{"formula": "LiAgF4", "sg": "I-4", "xc": "HSEsol", "calculated direct band gap [eV]": 4.42, "bandgap calculated with spin–orbit coupling (SOC) [eV]": 4.36, "density [g cm⁻³]": 3.48, "energy relative to competing phases [meV atom⁻¹]": 52}
{"formula": "YAs", "sg": "F4̄3m", "experiment": "YAs (Fm-3m): density 5.59 g/cm³ (298 K)", "xc": "hybrid DFT (HSE06)", "calculated direct band gap [eV]": 2.28, "density [g cm⁻³]": 4.05}